Ba2CuGa3Al4 (P-4m2), neutral Ba vacancy, 30 atoms per supercell by MGGAC → DOS within ~0.4 eV of E_F 0.353 states/eV per atom
Ca2Mg5Y (I4/mmm), neutral interstitial Ca, 32 atoms per supercell by HSE → DOS within ~0.4 eV of E_F 0.547 states/eV per atom
Zr2PdNi3In2 (P-4m2), neutral Ni vacancy (site 3 of 3), 32 atoms per supercell by r2SCAN+rVV10 → DOS within ~0.4 eV of E_F 0.662 states/eV per atom
Y4Au3Zn (P4/mmm), substitutional Sn impurity at the Zn site, 1 of 4 replaced by optB86b-vdW → DOS within ~0.4 eV of E_F 0.741 states/eV per atom
HfTa5Mo6 (Immm), neutral Hf antisite on the Ta site (site 1 of 3), 24 atoms per supercell by r²SCAN → DOS within ~0.4 eV of E_F 0.967 states/eV per atom
cubic Laves phase TaCr2, substitutional Pb impurity at the Cr site, 1 of 16 replaced by AM05 → DOS within ~0.4 eV of E_F 0.943 states/eV per atom
HfMn (Fd-3m), substitutional Ti impurity at the Hf site, 1 of 12 replaced by r²SCAN (remark: doubtful: the cells may be in different spin or electronic states, so their differences needn't come from the stated change) → DOS within ~0.4 eV of E_F 0.860 states/eV per atom, total magnetization of the cell 4.351 Bohr magnetons
Mn4Fe2GeSi (P-4m2), neutral Ge antisite on the Mn site (site 1 of 3), 32 atoms per supercell by r²SCAN → DOS within ~0.4 eV of E_F 0.619 states/eV per atom, spin polarisation of the electronic states near the Fermi level -7.82 %, total magnetization of the cell 60.32 Bohr magnetons, maximum spin magnetic moment on a single atom 3.253 Bohr magnetons